| crystal | case | method | remark | core-level C 1s binding-energy shift (relative to C bonded to 4 H in gaseous CH4, after adding the adsorbate-free surface's work function) [eV] |
|---|---|---|---|---|
| clean Mo(110) surface | C atom (bonded to H and 2 C, and to 3 Mo of the surface; one of 2 alike) of intact adsorbed NiCp2, surface coverage 0.89 nm⁻² | PBEsol ΔSCF on r2SCAN+rVV10 geometries | not checked against measurements; partly dissociated, with a bond stretched by over 18%; at best metastable, as a reacted form is lower | -1.49 |